Calculated properties

At the HSE06 + spin-orbit coupling level, holes in CsAlCl$_4$ (cesium tetrachloroaluminate) (#62) (remark: The holes are so heavy that they may hop rather than move in bands, which the calculation assumes) shows a Seebeck coefficient at 600 K (doping 1e+18 per cm³) of 774 μV/K, a Seebeck coefficient at 600 K (doping 1e+19 per cm³) of 575 μV/K, a Seebeck coefficient at 600 K (doping 1e+20 per cm³) of 377 μV/K and a Seebeck coefficient at 600 K (doping 1e+21 per cm³) of 180 μV/K.

According to HSE06, LaCO (C2/m) has an electronic permittivity of 4.09, a refractive index of 2.02, a birefringence of 0.134, a reflectance below the gap of 0.114 and an electronic polarisability of 6.28 Å³ per formula unit.

At the r²SCAN level, Ag2 F2 Se1 Sr2 Te1 (#99) (remark: signs depend on the cell's orientation) shows a piezoelectric strain coefficient (d15) of -0.8 pC/N, a piezoelectric strain coefficient (d31) of -0.6 pC/N and a piezoelectric strain coefficient (d33) of 1.3 pC/N.

At the PBEsol on HSE06 bands level, electrons in rock-salt magnesium oxide shows a density of states mass of all valleys at 300 K of 0.36 m_e, an effective density of states at 300 K of 0.54 ×10¹⁹ per cm³, a modelled Seebeck coefficient at 1e18 per cm3 at 300 K of -320 μV/K, a modelled highest power factor at 300 K of 8.5 μW/(cm K²), an electronic permittivity of 2.90 and a static permittivity of 10.0.

According to r2SCAN+rVV10, ordered BaTe$_{0.75}$S$_{0.25}$ (#47) (for T = 300 K) has a cubic forces at classical thermal displacements percent of harmonic of 20, a four phonon percent of heat carrying phonons scattering of 21 and a tunnelling percent of conductivity of 9.

At the r²SCAN level, K2MgV2O7 (P42/mnm) shows a mean phonon frequency (K) of 116 cm-1, a mean phonon frequency (Mg) of 335 cm-1, a mean phonon frequency (V) of 415 cm-1 and a mean phonon frequency (O) of 428 cm-1.

According to r²SCAN, Ru3 Ta1 (#187) has a mean phonon frequency (Ta) of 124 cm-1 and a mean phonon frequency (Ru) of 178 cm-1.

According to r²SCAN, Cu2 S1 Se1 Te1 Zr1 (#12) (for T = 300 K) has a median free path (heat carriers) of 40 nm, a median speed (heat carriers) of 1.9 km/s and a median lifetime (heat carriers) of 20 ps.

At the r2SCAN+U level, LiFeP$_2$O$_7$ (lithium iron(III) pyrophosphate) (#4) shows a nearest neighbours (P–O) of 1.51 Å, a nearest neighbours (Li–O) of 1.94 Å and a nearest neighbours (Fe–O) of 1.96 Å.

According to r2SCAN+U+rVV10, Cl6 Ni1 Rb2 (#225) (remark: without LO-TO splitting) has a highest zone-center phonon frequency of 360 cm⁻¹.

At the r²SCAN level, Au1 Ga1 Mg1 (#189) shows a highest mode slope of 4.9 cm-1/GPa, a highest mode Gruneisen parameter of 1.68, a least Gruneisen parameter of modes from 50 cm-1 of 1.5 and a bulk modulus of 83 GPa.

According to r2SCAN + spin-orbit coupling, ordered SnSe$_{0.5}$S$_{1.5}$ (#8) (remark: The undoped crystal's own electrons and holes change the coefficient by 10 μV/K or more up to 10¹⁸ per cm³ at 900 K, and the second set's often at heavier doping and lower temperature too. Those values hang on the gap, and on giving electrons and holes the same relaxation time. r2SCAN usually makes a gap too narrow. HSE06 gives these bands a gap of 1.79 eV) has a undoped Seebeck coefficient (best conducting, 900 K) of -310 μV/K, a undoped Seebeck coefficient (second, 900 K) of -749 μV/K and a undoped Seebeck coefficient (third, 900 K) of -190 μV/K.